{"compound": "monoclinic intermetallic Ni5Pt6In", "space_group": "P2/m", "method": "r2SCAN + SOC", "magnetocrystalline anisotropy constant [MJ/m³]": 2.31, "MAE [meV per magnetic atom]": 0.48, "magnetocrystalline anisotropy field μ₀H_A [T]": 13, "hardness parameter κ": 3.88, "theoretical (BH)_max [kJ/m³]": 38, "spin contribution to the magnetization [T]": 0.44}